First-principles data

Calculations on Zr₃Sc₂N₄ in P-3m1 with r2SCAN, from the optical spectrum yield a plasma frequency of the conduction electrons of 2.81 eV.
With r2SCAN+rVV10, we obtain for molybdenum trioxide in R3 an incompressibility of 77 GPa.
With r2SCAN+rVV10, we obtain for the (11-1) surface of Ca2AlGeO6 in P21/c a surface formation energy of 1.2 J/m².
With r2SCAN+rVV10, we obtain for CdCs₂GeS₄ in Pca2₁ a mean atomic volume of 30 Å³ per atom.